Formula	Space group	Theory	Bulk modulus K [GPa]
NaSc2AsO6	R3	SevenNet-0 (machine-learned potential)	123
CrMoPt2Ti4	P4/mmm	PET-OMat-S (machine-learned potential)	173